Simulation summary

We ran HSE06 hybrid DFT on Y$_2$Ir$_6$B [Fm$\bar{3}$m] and found that its density of states within about 0.4 eV of the Fermi energy is 0.344 states/eV per atom, its G$_H$ is 138.4 GPa, its Young's modulus (Voigt–Reuss–Hill average) is 349.9 GPa, its c$_{11}$ is 410.9 GPa, its c$_{12}$ is 166.1 GPa and its c$_{44}$ is 150.1 GPa.
When HfCo$_2$ [Fd$\bar{3}$m] is calculated with r2SCAN meta-GGA, the density of states within about 0.4 eV of the Fermi energy is 1.224 states/eV per atom.
We ran HSE06 hybrid DFT on Ag2HgBr4 [I-4] and found that its G$_H$ is 4.01 GPa, its Young's modulus (Voigt–Reuss–Hill average) is 10.53 GPa, its c$_{11}$ is 12.70 GPa, its c$_{12}$ is 9.40 GPa, its c$_{13}$ is 7.24 GPa and its c$_{33}$ is 11.39 GPa.
We ran MS0 on Sc4PdAu2Ga [R-3m] and found that its density of states within about 0.4 eV of the Fermi energy is 0.583 states/eV per atom.